DFT results

Crystal & Space group & Case & Theory & Remark & Result \\
\hline
GaAlSb2 & R3m & - & HSE06 & - & computed width of the largest electronic gap close to E$_{F}$ 1.163 eV; computed HOMO-LUMO gap 1.163 eV \\
MgYSc (100) & P4/nmm & 5.0 Å thick layer & SevenNet-l3i5 (machine-learned potential) & - & E$_{surf}$ 0.8 J/m² \\
Ca$_{5}$Mg (11$\bar{2}$0) & P$\bar{6}$m2 & 5.7 Å thick layer & r²SCAN & - & DOS within ~0.2 eV of E$_{F}$ 1.339 states/eV per atom \\
Ba$_{4}$MgIn (110) & P4/mmm & 6.0 Å thick layer & HSE06 & doubtful & DOS within ~0.2 eV of E$_{F}$ 1.009 states/eV per atom \\
TaMoN2 & P-3m1 & (11-20) surface, 4.3 Å film & PBEsol+DMFT & - & maximum long-time d-shell magnetic moment in the paramagnetic phase 0.273 μB; largest instantaneous d-shell magnetic moment 1.764 μB; quasiparticle mass renormalization 1.162 \\
Rb2OsF6 & Fm-3m & - & r²SCAN & - & volume 18 Å³/atom \\
Sb$_{6}$SeTe$_{8}$ & C2/m & freestanding sheet, 1 layer thick & rVV10 & - & cleavage energy 0.4 J/m² \\
Cs$_{2}$OsO$_{2}$F$_{4}$ & I4/mmm & S dopant on an O site (S$_{O}$), substituted fraction x = 1/8 & PBEsol & - & substitution energy 2.4 eV \\